Simulation summary

[PET-OMat-S (machine-learned potential)] HfTa₂N [#129], at p = 2 GPa: volume = 15 Å³/atom
[HISS] Pd₂Sn₃ [#164]: volume = 21 Å³/atom